Calculated properties

tetragonal ordered Cs$_{0.5}$Na$_{0.25}$Li$_{0.25}$Se in I-42m, tetragonal / r2SCAN / ρ 3.64 g/cm³ / E$_{compound}$ − E$_{competing}$ phases 124 meV/atom / cohesive energy per atom 2.77 eV/atom
hexagonal Sc$_{2}$Be$_{3}$Zn in P6$_{3}$/mmc, hexagonal / r2SCAN / ρ 3.66 g/cm³ / E$_{compound}$ − E$_{competing}$ phases 99 meV/atom / cohesive energy per atom 3.65 eV/atom / total DOS at the Fermi energy 0.57 per eV per atom
RbAgH2 in Immm / r2SCAN / ρ 3.96 g/cm³ / E$_{compound}$ − E$_{competing}$ phases 29 meV/atom / cohesive energy per atom 2.17 eV/atom
tetragonal SrVN$_{2}$ in P4/nmm, tetragonal / r2SCAN / ρ 4.97 g/cm³
orthorhombic Ba$_{2}$NiSb$_{2}$ in Ibam, orthorhombic / r²SCAN+rVV10 / ρ 5.71 g/cm³ / E$_{compound}$ − E$_{competing}$ phases 121 meV/atom / cohesive energy per atom 3.86 eV/atom / total DOS at the Fermi energy 0.85 per eV per atom
tetragonal KCuNiF$_{6}$ in P4$_{2}$/mmc, tetragonal / r²SCAN+U / ρ 3.92 g/cm³ / E$_{compound}$ − E$_{competing}$ phases 10 meV/atom
orthorhombic LiMn$_{6}$In$_{2}$Sn$_{4}$ in Amm2, orthorhombic / r2SCAN / ρ 6.97 g/cm³ / cohesive energy per atom 3.07 eV/atom / total DOS at the Fermi energy 0.454 per eV per atom
monoclinic Rb$_{4}$EuSi$_{2}$Se$_{6}$ in C2, monoclinic / PBE / ρ 3.92 g/cm³ / cohesive energy per atom 3.43 eV/atom
orthorhombic dicalcium aluminate (Ca$_{2}$Al$_{2}$O$_{5}$) in Ima2, orthorhombic / r2SCAN / ρ 3.50 g/cm³ / E$_{compound}$ − E$_{competing}$ phases -2 meV/atom / cohesive energy per atom 6.15 eV/atom; vs experiment: density 3480 kg/m³ (orthorhombic, prepared at 2500 MPa, X-ray density)
orthorhombic HfGeTe$_{4}$ in Cmc2$_{1}$, orthorhombic / vdW-DF-cx / ρ 7.40 g/cm³; vs experiment: density 7.35 g/cm³ (orthorhombic, 113 K, X-ray density)
inverse spinel magnesium indium sulfide in Imma, orthorhombic / r²SCAN+rVV10 / ρ 4.12 g/cm³ / E$_{compound}$ − E$_{competing}$ phases -15 meV/atom / cohesive energy per atom 3.83 eV/atom; vs experiment: MgIn2S4 (spinel, Fd-3m): density 4.132 g/cm³ (X-ray density)
Na2Mn3Cl8 in R-3m / r²SCAN+U+rVV10 / ρ 2.67 g/cm³ / E$_{compound}$ − E$_{competing}$ phases 4 meV/atom
cubic Cs$_{2}$FeBr$_{6}$ in Fm-3m, cubic / PBE / ρ 4.08 g/cm³ / E$_{compound}$ − E$_{competing}$ phases 65 meV/atom / cohesive energy per atom 2.66 eV/atom / total DOS at the Fermi energy 0.57 per eV per atom
orthorhombic molybdenum trichloride (MoCl$_{3}$) in Fddd, orthorhombic / r²SCAN+U+rVV10 / ρ 3.45 g/cm³ / E$_{compound}$ − E$_{competing}$ phases -314 meV/atom; vs experiment: MoCl3 (phase not stated): density 3.74 g/cm³
beta-calcium nitride / r²SCAN+rVV10 / ρ 2.74 g/cm³ / E$_{compound}$ − E$_{competing}$ phases 14 meV/atom / cohesive energy per atom 4.23 eV/atom; vs experiment: Ca3N2 (α, Ia-3): density 2.67 g/cm³ (X-ray)
tetragonal RaAgO$_{2}$ in P4/mmm, tetragonal / r2SCAN / ρ 8.51 g/cm³ / E$_{compound}$ − E$_{competing}$ phases -8 meV/atom / cohesive energy per atom 4.01 eV/atom / total DOS at the Fermi energy 0.15 per eV per atom
Mn2Au5 in C2/m / PBE / ρ 15.24 g/cm³ / E$_{compound}$ − E$_{competing}$ phases 7 meV/atom / cohesive energy per atom 3.37 eV/atom / total DOS at the Fermi energy 0.30 per eV per atom
tetragonal Li$_{9}$Sm$_{3}$Zn$_{4}$ in P4/mmm, tetragonal / r2SCAN / ρ 3.77 g/cm³ / E$_{compound}$ − E$_{competing}$ phases 30 meV/atom / total DOS at the Fermi energy 0.53 per eV per atom
orthorhombic YFe$_{4}$Ge$_{2}$ in Pnnm, orthorhombic / r2SCAN / ρ 7.20 g/cm³ / E$_{compound}$ − E$_{competing}$ phases 42 meV/atom / cohesive energy per atom 4.66 eV/atom / total DOS at the Fermi energy 0.47 per eV per atom
hexagonal Cs$_{3}$Se$_{2}$S in P-62m, hexagonal / r²SCAN+rVV10 / ρ 3.91 g/cm³ / E$_{compound}$ − E$_{competing}$ phases 21 meV/atom / cohesive energy per atom 2.95 eV/atom
YCuOSe in R-3m / r²SCAN+rVV10 / ρ 6.23 g/cm³ / cohesive energy per atom 5.69 eV/atom
cubic Ce$_{3}$TlC in Pm-3m, cubic / r2SCAN / ρ 8.23 g/cm³ / E$_{compound}$ − E$_{competing}$ phases -100 meV/atom / cohesive energy per atom 4.75 eV/atom / total DOS at the Fermi energy 1.06 per eV per atom
cubic Cs$_{3}$AuF$_{4}$ in Pm-3m, cubic / r2SCAN / ρ 5.76 g/cm³ / E$_{compound}$ − E$_{competing}$ phases 312 meV/atom / cohesive energy per atom 3.21 eV/atom
tetragonal ordered CsIn$_{0.5}$Ga$_{0.5}$Te$_{2}$ in I-42m, tetragonal / r2SCAN / ρ 5.07 g/cm³ / E$_{compound}$ − E$_{competing}$ phases 31 meV/atom / cohesive energy per atom 2.85 eV/atom
monoclinic SrAlSbTe$_{4}$ in P2$_{1}$, monoclinic / r2SCAN / ρ 5.01 g/cm³ / E$_{compound}$ − E$_{competing}$ phases 118 meV/atom / cohesive energy per atom 3.16 eV/atom
trigonal Eu$_{2}$GaGe$_{3}$ in P-3m1, trigonal / r2SCAN / ρ 6.98 g/cm³ / E$_{compound}$ − E$_{competing}$ phases 1 meV/atom / cohesive energy per atom 3.80 eV/atom / total DOS at the Fermi energy 0.42 per eV per atom
orthorhombic CaLuTa$_{2}$N$_{4}$ in Pnnm, orthorhombic / r2SCAN / ρ 11.23 g/cm³ / E$_{compound}$ − E$_{competing}$ phases 24 meV/atom / cohesive energy per atom 6.75 eV/atom / total DOS at the Fermi energy 0.28 per eV per atom
tetragonal BaAu$_{2}$As$_{2}$ in I4/mmm, tetragonal / r2SCAN / ρ 9.64 g/cm³ / E$_{compound}$ − E$_{competing}$ phases 108 meV/atom / cohesive energy per atom 3.49 eV/atom / total DOS at the Fermi energy 0.21 per eV per atom
orthorhombic K$_{3}$AuGe$_{4}$ in Pmmn, orthorhombic / PBE / ρ 3.98 g/cm³ / E$_{compound}$ − E$_{competing}$ phases -59 meV/atom / cohesive energy per atom 2.85 eV/atom
rhombohedral ScCrN$_{2}$ in R-3m, rhombohedral / r²SCAN+rVV10 / ρ 5.24 g/cm³ / E$_{compound}$ − E$_{competing}$ phases -23 meV/atom / cohesive energy per atom 6.01 eV/atom
Ba2TiO4 in Ama2 / r2SCAN / ρ 4.96 g/cm³ / E$_{compound}$ − E$_{competing}$ phases 37 meV/atom / cohesive energy per atom 6.12 eV/atom; vs experiment: Ba2TiO4 (P21/c): density 5.3 g/cm³ (pycnometric)
Na3YBr6 in P21/c / r2SCAN / ρ 3.57 g/cm³ / E$_{compound}$ − E$_{competing}$ phases 11 meV/atom / cohesive energy per atom 3.47 eV/atom